crystal	symmetry	case	functional	remark	result
monoclinic gallium oxide	-	H in an interstitial position complexed with Ga-site Mg, charge +1, spin 1/2, on the Ga site with 6 O at a mean 2.00 Å, about C1 symmetry, nucleus: O with 3 Ga at 1.85 to 1.93 Å, 2.77 Å from the atom with the most spin	HSE06 hybrid DFT	-	PAW-sphere p spin population of the atom 0.026 electrons
corundum (alumina)	-	H in an interstitial position complexed with O-site F, charge +1, spin 1/2, about C1 symmetry, nucleus: O with 4 Al at 1.86 to 1.98 Å and 1 H at 2.05 Å, 2.05 Å from the atom with the most spin	HSE06 hybrid DFT	this charge is never the stable one	PAW-sphere p spin population of the atom 0.034 electrons
beta-silicon nitride	-	N-site Ge, charge -2, spin 1/2, on the N site with 3 Si at a mean 1.74 Å, about Cs symmetry, nucleus: N with 3 Si at 1.67 to 1.83 Å, 1.83 Å from the atom with the most spin, mean of 2 alike	HSE06 hybrid DFT	this charge is never the stable one	PAW-sphere p spin population of the atom 0.047 electrons
monoclinic zirconia	-	Zr-site Sb, charge 0, spin 1/2, about C1 symmetry, nucleus: O with 3 Zr at 2.15 to 2.23 Å and 1 Sb at 2.30 Å, 2.3 Å from the atom with the most spin	HSE06 hybrid DFT	this charge is never the stable one	PAW-sphere p spin population of the atom 0.099 electrons
rutile tin dioxide	-	vacant O site complexed with Sn-site Al, charge +2, spin 1/2, about Cs symmetry, nucleus: O with 1 Al at 2.03 Å and 2 Sn at 2.24 to 2.26 Å, with the most spin	HSE06 hybrid DFT	-	PAW-sphere p spin population of the atom 0.700 electrons
anatase titanium dioxide	-	Ti-site Al, charge 0, spin 1/2, about Cs symmetry, nucleus: Ti with 6 O at 1.88 to 2.28 Å, 2.28 Å from the atom with the most spin	HSE06 hybrid DFT	a lower, rearranged state exists	PAW-sphere p spin population of the atom -0.002 electrons; integrated d spin density inside the atomic PAW sphere -0.008 electrons
bixbyite indium oxide	Ia3̄	In-site Cu, charge -1, spin 1/2, on the In site with 6 O at a mean 2.19 Å, about C2 symmetry, nucleus: O with 3 In at 2.13 to 2.18 Å and 1 Cu at 2.17 Å, 2.17 Å from the atom with the most spin, mean of 2 alike	HSE06 hybrid DFT	-	PAW-sphere p spin population of the atom 0.041 electrons
hexagonal gallium nitride	-	Fe in an interstitial position, charge +2, spin 2, about Cs symmetry, nucleus: N with 1 Fe at 1.93 Å and 4 Ga at 1.99 to 2.20 Å, 1.93 Å from the atom with the most spin	HSE06 hybrid DFT	-	PAW-sphere p spin population of the atom 0.111 electrons
InGaZnO₄ (IGZO)	P2/m	Ga-site Co, Ga and Zn ordered in rows, charge 0, spin 2, about Cs symmetry, nucleus: O with 1 Co at 1.87 Å, 1 Ga at 1.89 Å and 1 Zn at 2.01 Å, 1.87 Å from the atom with the most spin, mean of 2 alike	HSE06 hybrid DFT	-	PAW-sphere p spin population of the atom 0.156 electrons
wurtzite ZnO	P63mc	C on O's site, charge -1, spin 1/2, about C1 symmetry, nucleus: O with 4 Zn at 1.95 to 2.03 Å, 3.22 Å from the atom with the most spin	HSE06 hybrid DFT	-	PAW-sphere p spin population of the atom 0.021 electrons
m-hafnium oxide	-	Hf-site Ti, charge +1, spin 1/2, about C1 symmetry, nucleus: O with 1 Ti at 2.07 Å and 2 Hf at 2.23 to 2.27 Å, with the most spin	HSE06 hybrid DFT	-	PAW-sphere p spin population of the atom 0.663 electrons
sinoite (disilicon dinitride oxide)	-	H in an interstitial position complexed with Si-site B, charge -1, spin 1/2, about C1 symmetry, nucleus: O with 2 Si at 1.62 Å, 2.49 Å from the atom with the most spin	HSE06 hybrid DFT	this charge is never the stable one	PAW-sphere p spin population of the atom 0.013 electrons
HfSiO4	I41/amd	P on Si's site, charge -2, spin 1/2, about C1 symmetry, nucleus: O with 1 Si at 1.66 Å and 2 Hf at 2.06 to 2.30 Å, 2.88 Å from the atom with the most spin	HSE06 hybrid DFT	this charge is never the stable one	PAW-sphere p spin population of the atom 0.008 electrons
quartz (silica)	P3₂21	Pt in an interstitial position, charge +1, spin 1/2, about C2 symmetry, nucleus: O with 2 Si at 1.61 to 1.63 Å, 2.67 Å from the atom with the most spin, mean of 2 alike	HSE06 hybrid DFT	-	PAW-sphere p spin population of the atom 0.013 electrons
tetragonal strontium titanate	I4/mcm	vacant Ti site, charge -3, spin 1/2, about C1 symmetry, nucleus: O with 2 Ti at 1.97 to 2.07 Å and 3 Sr at 2.70 to 2.80 Å, 2.33 Å from the atom with the most spin	HSE06 hybrid DFT	this charge is never the stable one; some of the distortion may be the host's own	PAW-sphere p spin population of the atom 0.236 electrons
wurtzite AlN	P63mc	B on Al's site, charge +1, spin 1/2, about Cs symmetry, nucleus: N with 1 B at 1.53 Å and 3 Al at 1.96 to 1.98 Å, 3.21 Å from the atom with the most spin, mean of 2 alike	HSE06 hybrid DFT	-	PAW-sphere p spin population of the atom 0.011 electrons
HfZrO4	Pc	vacancy of Hf, polar orthorhombic phase, Hf and Zr in alternate (001) planes, charge -1, spin 1/2, about C1 symmetry, nucleus: O with 1 O at 1.32 Å, 1 Hf at 2.26 Å and 1 Zr at 2.42 Å, 1.32 Å from the atom with the most spin	HSE06 hybrid DFT	the state is in doubt	PAW-sphere p spin population of the atom 0.269 electrons